DFT results

Calculations on rhombohedral Ir₃Zn (R3̄m, rhombohedral) with r2SCAN yield a weighted surface energy γ̄ (Wulff shape) of 2.10 J/m2, an equilibrium morphology flatness of 1.11, an elongation of the equilibrium morphology of 1, a degree of sphericity of the equilibrium crystal habit of 0.89 and a formation energy E_f of 5 nm NPs of 0.180 eV atom⁻¹.
Calculations on tetragonal YZrSn (I4/mmm, tetragonal) with r2SCAN yield a weighted surface energy γ̄ (Wulff shape) of 1.06 J/m2, an equilibrium morphology flatness of 1.487, an elongation of the equilibrium morphology of 1 and a formation energy E_f of 5 nm NPs of -0.440 eV atom⁻¹.